Computed values

MACE-MPA-0 (machine-learned potential) gives orthorhombic Hf2GeO6 [Immm] a formation energy of -2.8 eV/atom.
rev-vdW-DF2 gives trigonal WMoSeSTe2 [P3m1] (+0.8% uniaxial deformation along [11-20]) a volume of 22 Å³/atom.
optB86b-vdW gives tetragonal TiCrN2 [P4/mmm] (+2.4% biaxial strain in (110), no Poisson relaxation) a theoretical band gap of 0.0 eV.
DFT-PBEsol predicts that CuPt-type GaInAs2 (remark: without LO-TO splitting) has a highest zone-center phonon frequency of 246 cm-1.
HSE06@PBE gives a 2D sheet of ZrS2 (with the lattice vectors of SnS2) a theoretical smallest direct gap of 2.868 eV.
DFT-PBE gives a 2D sheet of GeCrTe3 an electron affinity of 4.6 eV.
PBE+rVV10L gives trigonal TiSnS3Se [P3m1] (remark: doubtful: it includes the strain energy of another functional's geometry) a formation energy of -0.8 eV/atom.
PET-OMat-S (machine-learned potential) gives Sn7Si5 [P3m1] a formation energy of 0.2 eV/atom.
MS2 predicts that orthorhombic HfZrTi2O8 [Cmm2] (uniaxial ε_[100] = +1%, ε⊥ = 0) has a theoretical band gap of 2.7 eV.
DFT (r2SCAN) predicts that trigonal CuCo2AuSn2 [P-3m1] (remark: doubtful: it includes the strain energy of another functional's geometry) has a formation energy of 0.2 eV/atom.
PBE+U gives hexagonal MgHgV3O8 [P6_3mc] a formation energy of -2.2 eV/atom.
mBJ predicts that tetragonal Th2N2Se [I4/mmm] has a mean electron effective mass of 1.01 m_e.